Simulation summary

the reaction CH3CH2OH* → CH3CHOH* + H* on Ru(0001) precovered with 11.8 F per nm², 1.02 nm² cell / r2SCAN+rVV10//rev-vdW-DF2 (remark: the same calculation in rev-vdW-DF2 missed its lab check on clean surfaces' barriers; it binds differently on the clean surface) / energy of the transition state less that on the clean surface, both relative to the gas 0.35 eV